## V4N (Pm-3m), +1% biaxial strain in the (110) plane, other dimensions held
r²SCAN+rVV10 results
electronic DOS in a window of about ±0.2 eV centered on the Fermi energy: 1.157 states/eV per atom
ΔE vs. the undeformed cell: 3.353 meV per atom
average in-plane normal stress (+ tensile, − compressive): 4.435 GPa